r²SCAN+rVV10 run on rhombohedral K3OsN3 [R-3c] finished: density = 3.80 g/cm³, energy above competing phases = 61 meV/atom, cohesive energy = 3.92 eV/atom
HSE run on Pr10Si6O20(CN2)N4 [P1] (remark: 4f levels left out) finished: calculated least direct gap = 4.61 eV
r²SCAN run on monoclinic Cs2Zn3N2S [Pc] finished: volume = 25 Å³/atom
DD-r²SCANH with spin-orbit coupling run on orthorhombic TlY2F7 [Cmmm] finished: excess of the least direct gap over the band gap by DD-r2SCANH = 0.38 eV
r²SCAN+rVV10 run on cubic Rb2AgCuCl6 [Fm-3m] finished: volume = 24 Å³/atom
r²SCAN+rVV10 run on trigonal Nb3SBr7 [P3m1] finished: volume = 25 Å³/atom
r²SCAN run on Y2Ni2Si [Immm] finished: shear modulus = 41 GPa, Young's modulus = 108 GPa
HSE run on orthorhombic CsCuZn2Se3 [P222_1] finished: net moment = 0.0 μB/atom
r²SCAN+rVV10 run on rhombohedral LiAgPdI6 [R3] finished: net moment = 0.0 μB/atom
r²SCAN+rVV10 run on orthorhombic AgAuHgP2 [Cmcm] finished: bulk modulus = 75 GPa
HSE run on monoclinic Ca2TiGeO6 [C2/m] finished: net moment = 0.0 μB/atom
r²SCAN run on orthorhombic Ni3Se2S [Cmcm] finished: calculated band gap = 0.4 eV